{"formula": "U2CoNiSn2", "sg": "P-4m2", "xc": "DFT (PBE)", "ΔE_f [eV atom⁻¹]": -0.2}
{"formula": "ScCrO4", "sg": "I4_1/a, tetragonal", "xc": "r2SCAN meta-GGA", "ΔE_f [eV atom⁻¹]": -2.7}
{"formula": "PbSn4Te5", "sg": "I4/mmm, tetragonal", "xc": "r²SCAN+rVV10", "density [g/cc]": 6.80, "formation energy ΔE_cp relative to the most competing phases [meV/atom]": 4, "atomization energy per atom [eV atom⁻¹]": 3.27}
{"formula": "TiMn3Sb4", "sg": "P6_3/mmc, hexagonal", "xc": "r2SCAN meta-GGA", "volume per atom [A^3/atom]": 22}
{"formula": "LuYAl2O6", "sg": "P21/m", "xc": "DFT (PBE)", "density [g/cc]": 6.65, "formation energy ΔE_cp relative to the most competing phases [meV/atom]": 28, "atomization energy per atom [eV atom⁻¹]": 6.67}
{"formula": "cubic perovskite potassium trifluoronickelate", "xc": "r²SCAN+rVV10", "maximum local magnetic moment [μ_B]": 1.68, "J_s [T]": 0.00, "E(lowest non-FM order) − E(FM) [meV per magnetic atom]": -119.8, "measured": "ordered moment = 2.2 μB (cubic, for Ni, 4.2 K)"}
{"formula": "KSr2LaTe4", "sg": "P2_1/m, monoclinic", "xc": "r²SCAN+rVV10", "ΔE_f [eV atom⁻¹]": -1.8}
{"formula": "B7PO12", "sg": "P1, triclinic", "xc": "DFT (PBE)", "density [g/cc]": 0.84, "formation energy ΔE_cp relative to the most competing phases [meV/atom]": 31, "atomization energy per atom [eV atom⁻¹]": 6.51}